First-principles data

compound; symmetry; system; method; remark; isotropic ⁴⁷Ti hyperfine coupling a [MHz]; axial ⁴⁷Ti hyperfine coupling b (A∥ = a + 2b) [MHz]; quadrupole coupling eQVzz/h of ⁴⁷Ti [MHz]; field-gradient asymmetry η; net spin on the atom (in its Voronoi cell) [electrons]; net s spin on the atom (in its PAW sphere) [electrons]
anatase titania; I4₁/amd; Mg dopant on a Ti site (MgTi), charge -1, spin 1/2, about C2v symmetry, nucleus: Ti with 6 O at 1.84 to 2.07 Å, 2.07 Å from the atom with the most spin, mean of 2 alike; DFT-HSE06; this charge is never the stable one; 3.35; -0.19; 17.5; 0.49; -0.023; -0.001